{"formula": "bare Ta(110)", "case": "C atom (in CO; bonded to O, and to 4 Ta of the surface) of reacted W(CO)6 (split into C5O5W (on Ta) and CO (on Ta)), coverage 0.81 per nm²", "xc": "PBEsol ΔSCF on r²SCAN+rVV10 geometries", "remark": "its lab check passed, but had no case like this; other products may be lower", "C 1s core-level binding energy (CLBE, Fermi-level reference, aligned to one measured peak) [eV]": 284.39}
{"formula": "H₂O₂ on EtCp-precovered Rh(111) (1.9 EtCp/nm²)", "case": "A = 1.57 nm²", "xc": "rev-vdW-DF2", "net Bader charge of the adsorbate [e]": -0.11, "work-function difference between the surface with and without the adsorbate [eV]": 0.18, "wavenumber of the stiffest harmonic adsorbate mode [1/cm]": 3336}
{"formula": "CH₃OH(ad) → CH₃O(ad) + H(ad) on Cp/Ru(0001) (Cp precoverage 1.9 × 10¹⁴ cm⁻²)", "case": "A = 1.59 nm²", "xc": "optB88-vdW//rev-vdW-DF2", "remark": "the same calculation in rev-vdW-DF2 missed its lab check on clean surfaces' barriers", "reaction barrier measured from the adsorbed reactant [eV]": 0.51, "activation energy of the reverse reaction from the separately adsorbed products [eV]": 1.19}
{"formula": "amorphous In-Ga-Zn oxide (In:Ga:Zn = 1:3:2)", "case": "O atom (bonded to 1 In and 2 Zn; 3.01 Å from the defect) at an O vacancy (charge 0; the missing O was bonded to 2 In, 1 Ga and 1 Zn; nearest metals In at 1.8 Å, Zn at 1.9 Å, In at 2.3 Å, Zn at 3.2 Å and Ga at 3.2 Å)", "xc": "r2SCAN", "remark": "such values missed their lab check; a learned potential made the glass; includes a lasting rearrangement of the glass", "¹⁷O C_Q [MHz]": 5.78, "asymmetry parameter of the nuclear quadrupole interaction": 0.52}
{"formula": "Sb at the Σ7 symmetric tilt grain boundary of bcc Mo with boundary plane (321) and tilt axis [1̄11]", "case": "optimal segregation site, A = 0.93 nm² per solute atom", "xc": "r2SCAN", "distance from the Sb solute to the nearest Mo atom [Å]": 2.76, "Bader charge on the Sb solute atom [e]": -0.44, "atomic volume of the Sb solute (Voronoi) [Å3]": 19.3}
{"formula": "clean adatom-bearing Si(111)-2×2", "case": "band of the wag of AsH2 bonded to Si (one mode per cell) at the reacting site after the step AsH3(g) → AsH2* + H* (at an adatom and the nearest rest atom (bare Si and bare Si)), simulation cell of 1.5 nm²", "xc": "r²SCAN+rVV10", "remark": "not checked against measurements; the product may have lower forms", "integrated IR absorption intensity per cell, polarised along the surface normal [km/mol]": 9.0}
{"formula": "CF₃C(O)CHC(CF)O adsorbed on the Al/Cu-terminated (001) surface of η2-CuAl, indexed with b < c < a", "xc": "rev-vdW-DF2", "net Bader charge of the adsorbate [e]": -2.54, "ΔΦ upon adsorption (1 adsorbate per 1.48 nm²) [eV]": 0.66, "wavenumber of the stiffest harmonic adsorbate mode [1/cm]": 3132}
{"formula": "amorphous In-Ga-Zn-O (In:Ga:Zn = 4:1:1)", "case": "O atom (bonded to 3 In; 3.58 Å from the defect) at an O vacancy (charge +2; the missing O was bonded to 4 In; nearest metals In at 2.2 Å, In at 2.4 Å, In at 2.5 Å, In at 2.7 Å and In at 3.6 Å)", "xc": "r2SCAN", "remark": "not checked against measurements; a learned potential made the glass; without the cell's charged background, about 0.2 eV higher per unit of positive charge; with the core hole its sign may differ", "O 1s binding energy shift in the initial-state approximation, relative to the O mean in the pristine film [eV]": 0.00, "O 1s binding energy shift without final-state effects, relative to the same atom in the absence of the defect [eV]": 0.19}
{"formula": "AlN", "case": "pair made of Be substituting for Al and Sc substituting for Al (BeAl–ScAl), C1 geometry, q = 0", "xc": "r2SCAN", "⟨d(Be–N)⟩ over 3 N neighbors of the defect Be [Å]": 1.708, "net integrated spin magnetization [μ_B]": 1}
{"formula": "Re-doped Cu Σ5 (310)[001] symmetric tilt grain boundary (fcc)", "case": "one impurity atom per 0.81 nm²", "xc": "r2SCAN", "remark": "not checked against measurements", "free surface segregation energy E_seg (bulk Cu substitutional reference, most stable site on either fracture surface, exothermic negative) [eV]": -0.31}
{"formula": "dissociation of adsorbed CCCH(O)O into adsorbed CCCHO and O on Ir(100)", "xc": "r²SCAN+rVV10//rev-vdW-DF2", "remark": "the same calculation in rev-vdW-DF2 missed its lab check", "reaction barrier measured from the adsorbed reactant [eV]": 0.30}
{"formula": "GaN in the flat-layer P6_3/mmc-type hexagonal structure (planarity imposed), with Sr on 8.33% and Si on 8.33% of cation sites", "case": "fully relaxed, single Ga₄₀Sr₄Si₄N₄₈ SQS", "xc": "r²SCAN+rVV10", "effective CN of N": 3.5, "mean N bond length [Å]": 1.952}